DFT results

| crystal | space group | system | method | result |
|---|---|---|---|---|
| CaCu5-type Cu5La | - | - | r2SCAN meta-GGA | ħω_p,a 4.1 eV; plasma frequency ω_p along c 6.7 eV |
| CaTi2O5 | Pbam | holes | HSE06 + spin-orbit coupling | 300 K Seebeck coefficient when doped to 1e+18 carriers per cubic centimeter 724 uV/K; 300 K Seebeck coefficient when doped to 1e+19 carriers per cubic centimeter 526 uV/K; 300 K Seebeck coefficient when doped to 1e+20 carriers per cubic centimeter 331 uV/K; 300 K Seebeck coefficient when doped to 1e+21 carriers per cubic centimeter 157 uV/K |
| Al2Ta3C | P4_132 | C 1s core-level photoemission | HSE06 hybrid DFT | electron binding energy with the Fermi level taken as zero 282.29 eV |
| KFeH4P4O14 | P-1 | - | r2SCAN+U+rVV10 | enthalpy of formation -2.07 eV per atom |